DFT results

DFT (PBE) run on InAlTe₃ in #148 (remark: doubtful: it includes the strain energy of another functional's geometry) finished: energy of formation = -0.3 eV/atom
PET-MAD-S 1.6 (machine-learned potential) run on Cs2AgAsCl6 in P4/mmm finished: energy of formation = -1.4 eV/atom
MACE-MPA-0 (machine-learned potential) run on RuGe in #216 finished: energy of formation = 0.5 eV/atom
DFT (PBE) run on In₄ISe₂S in #8 finished: energy of formation = -0.3 eV/atom
PBE+D3 run on Sb₂S₃ in #166 finished: energy of formation = -0.3 eV/atom; vs measured: Sb2S3 (Pnma): formation enthalpy = -141.8 kJ/mol, or -0.2939 eV/atom (298 K)
PET-OMat-S (machine-learned potential) run on Mg₂Cd₂SSeTe₂ in #25 finished: energy of formation = -0.8 eV/atom
DFT (PBEsol) run on Ba₄ZrSnO₈ in #12 (remark: doubtful: it includes the strain energy of another functional's geometry) finished: energy of formation = -2.8 eV/atom
r2SCAN+rVV10 run on ScNbVMo in #6 (remark: doubtful: it includes the strain energy of another functional's geometry) finished: energy of formation = 0.2 eV/atom